Calculated properties

Crystal & Symmetry & Method & Result & experiment \\
\hline
strontium mononitride (SrN) & Fm$\bar{3}$m & r2SCAN & density 4.40 g/cm³; signed distance to the hull of all other phases (positive above) 444 meV/atom; atomisation energy per atom 3.53 eV per atom; density of states at the Fermi energy 1.22 per eV per atom & - \\
Ag$_2$MgO$_4$ & I4$_1$/a & r2SCAN & density 6.33 g/cm³; signed distance to the hull of all other phases (positive above) 88 meV/atom; atomisation energy per atom 3.54 eV per atom & - \\
Mo$_5$Si$_2$P & Fmmm & PBE & density 8.26 g/cm³; atomisation energy per atom 5.91 eV per atom; density of states at the Fermi energy 0.86 per eV per atom & - \\
HfFe$_2$Si$_2$ & Pbcm & r2SCAN & density 8.75 g/cm³; signed distance to the hull of all other phases (positive above) -15 meV/atom; atomisation energy per atom 5.54 eV per atom; density of states at the Fermi energy 0.49 per eV per atom & - \\
CrWCl$_6$ & P312 & r²SCAN+U & density 3.67 g/cm³; signed distance to the hull of all other phases (positive above) 3 meV/atom & - \\
SrAc$_2$Te$_4$ & C2/m & r²SCAN+rVV10 & density 5.73 g/cm³; signed distance to the hull of all other phases (positive above) 89 meV/atom; atomisation energy per atom 4.67 eV per atom & - \\
Ba$_2$Ta$_4$O$_{11}$ & Pm & PBE & density 8.47 g/cm³; signed distance to the hull of all other phases (positive above) 227 meV/atom; atomisation energy per atom 6.87 eV per atom; density of states at the Fermi energy 0.23 per eV per atom & - \\
BaSrVO$_4$ & Cc & r²SCAN+U & density 4.76 g/cm³; signed distance to the hull of all other phases (positive above) 42 meV/atom & - \\
Cs4CoTe2I2 & Immm & r²SCAN+rVV10 & density 4.53 g/cm³; atomisation energy per atom 2.98 eV per atom & - \\
nickel ferrite (NiFe$_2$O$_4$) & P$\bar{1}$ & r²SCAN+U & density 5.33 g/cm³ & NiFe2O4 (Fd-3m): density = 5.38 g/cm³ (theoretical (fully dense) density) \\
CsKI$_3$ & I4/mmm & r²SCAN+rVV10 & density 3.74 g/cm³; signed distance to the hull of all other phases (positive above) 41 meV/atom; atomisation energy per atom 2.59 eV per atom & - \\
ZnInON & P3m1 & r2SCAN & density 6.28 g/cm³; signed distance to the hull of all other phases (positive above) 60 meV/atom; atomisation energy per atom 3.68 eV per atom & - \\
tetragonal scheelite bismuth vanadate & I4$_1$/a & r²SCAN+U & density 7.05 g/cm³; signed distance to the hull of all other phases (positive above) -58 meV/atom & BiVO4 (pucherite, Pbcn): density = 6.63 g/cm³ (calculated from unit cell, X-ray) \\
RbBaGdH6 & P-3 & r2SCAN & density 3.98 g/cm³; signed distance to the hull of all other phases (positive above) 154 meV/atom; atomisation energy per atom 2.73 eV per atom & - \\
rutile MoO2 & P42/mnm & r²SCAN+U+rVV10 & density 6.17 g/cm³; signed distance to the hull of all other phases (positive above) -106 meV/atom; density of states at the Fermi energy 0.10 per eV per atom & MoO2 (P21/c): density = 6.47 g/cm³ (given as specific gravity) \\
CsPbLuF$_6$ & C2/c & PBE & density 6.08 g/cm³; signed distance to the hull of all other phases (positive above) 45 meV/atom; atomisation energy per atom 4.81 eV per atom & - \\
magnesium indium sulfide (MgIn$_2$S$_4$) & I$\bar{4}$ & r2SCAN & density 3.55 g/cm³; signed distance to the hull of all other phases (positive above) 40 meV/atom; atomisation energy per atom 3.62 eV per atom & MgIn2S4 (spinel, Fd-3m): density = 4.132 g/cm³ (X-ray density) \\
Cs$_2$CaSi$_4$ & Cmcm & r2SCAN & density 2.61 g/cm³; signed distance to the hull of all other phases (positive above) 140 meV/atom; atomisation energy per atom 3.30 eV per atom & - \\
LiAlRe2O8 & Cmmm & r2SCAN & density 7.26 g/cm³; signed distance to the hull of all other phases (positive above) 64 meV/atom; atomisation energy per atom 5.71 eV per atom & - \\
orthorhombic barium fluoride & - & PBE & density 5.22 g/cm³; atomisation energy per atom 5.25 eV per atom & density = 5.409 g/cm³ (orthorhombic); BaF2 (Fm-3m): cohesive energy = 366.7 kcal/mol \\
Cu$_3$SiS$_4$ & Pmn2$_1$ & PBE & density 4.03 g/cm³; atomisation energy per atom 3.85 eV per atom; density of states at the Fermi energy 0.67 per eV per atom & - \\
scandium iodate (Sc(IO$_3$)$_3$) & R$\bar{3}$ & r²SCAN+rVV10 & density 4.99 g/cm³; signed distance to the hull of all other phases (positive above) -79 meV/atom; atomisation energy per atom 3.70 eV per atom & - \\
Ba$_3$SnN & P4/mmm & PBE & density 5.28 g/cm³; signed distance to the hull of all other phases (positive above) 45 meV/atom; atomisation energy per atom 3.34 eV per atom; density of states at the Fermi energy 0.98 per eV per atom & - \\
CsHoSe$_2$ & P6$_3$/mmc & PBE & density 5.81 g/cm³; signed distance to the hull of all other phases (positive above) -59 meV/atom & - \\
CsRu$_2$P$_2$ & I4/mmm & PBE & density 5.65 g/cm³; atomisation energy per atom 4.88 eV per atom; density of states at the Fermi energy 0.50 per eV per atom & - \\
Ni5SnTe2 & I4/mmm & PBE & density 7.74 g/cm³; signed distance to the hull of all other phases (positive above) -33 meV/atom; atomisation energy per atom 4.19 eV per atom; density of states at the Fermi energy 0.64 per eV per atom & - \\
manganese nickel nitride antiperovskite & - & r2SCAN & density 6.75 g/cm³; signed distance to the hull of all other phases (positive above) 53 meV/atom; atomisation energy per atom 4.19 eV per atom; density of states at the Fermi energy 0.56 per eV per atom & - \\
Ca$_2$PdBr$_2$ & P$\bar{3}$m1 & optB86b-vdW & density 3.97 g/cm³; signed distance to the hull of all other phases (positive above) 144 meV/atom & - \\
Mn$_2$(SO$_4$)(OH)$_2$ & C2/c & r²SCAN+U+rVV10 & density 3.44 g/cm³; signed distance to the hull of all other phases (positive above) -14 meV/atom & - \\
hexagonal molybdenum ditelluride & - & r²SCAN+D4 & density 7.51 g/cm³; signed distance to the hull of all other phases (positive above) -79 meV/atom & density = 7.8 g/cm³ (2H (α)) \\
Cs$_2$LiScAu$_6$ & Fm$\bar{3}$m & r²SCAN+rVV10 & density 9.11 g/cm³; signed distance to the hull of all other phases (positive above) 380 meV/atom; atomisation energy per atom 3.16 eV per atom; density of states at the Fermi energy 0.00 per eV per atom & - \\
LuFe$_2$Ga$_8$ & I4/mmm & r2SCAN & density 7.07 g/cm³; atomisation energy per atom 3.35 eV per atom; density of states at the Fermi energy 0.266 per eV per atom & - \\